DFT results

Compound, Space group, Case, Method, Result
tetragonal NiCo₂Fe, P4/mmm, "Zn(Ni) center, with 25% zinc", RPBE, density of states N(E) averaged over approximately EF ± 0.4 eV 0.896 states/eV per atom; spin polarization near the Fermi level -53.09 %; total spin moment ms of the cell 24.91 Bohr magnetons; max. atomic spin moment ms 2.668 Bohr magnetons
orthorhombic WNbCN, Pmm2, -, PW91, density of states N(E) averaged over approximately EF ± 0.4 eV 0.127 states/eV per atom
rhombohedral Sn₂CuAuNi₄, R3̄m, "Al(Ni) center (next to 3 Au, 1 Cu, 6 Ni and 4 Sn), 1 out of 16", DFT-PBEsol, density of states N(E) averaged over approximately EF ± 0.4 eV 0.498 states/eV per atom
WRuO4, P-421m, "neutral O vacancy (next to 2 Ru and 1 W), 24-atom cell", DFT-PBEsol, density of states N(E) averaged over approximately EF ± 0.4 eV 0.305 states/eV per atom
hexagonal NbMoTe₄, P6̄m2, -, DFT-PBEsol, density of states N(E) averaged over approximately EF ± 0.4 eV 0.463 states/eV per atom
tetragonal ordered Hf₀.₅Zr₀.₅NbO₄, P422, -, DFT (LDA), density of states N(E) averaged over approximately EF ± 0.4 eV 0.562 states/eV per atom
rhombohedral Al₄Cu₂Ni, R3m, -, DFT-PBE, density of states N(E) averaged over approximately EF ± 0.4 eV 0.442 states/eV per atom
orthorhombic Pt₃Pd₂La, Cmmm, -, r2SCAN+SOC, density of states N(E) averaged over approximately EF ± 0.4 eV 0.673 states/eV per atom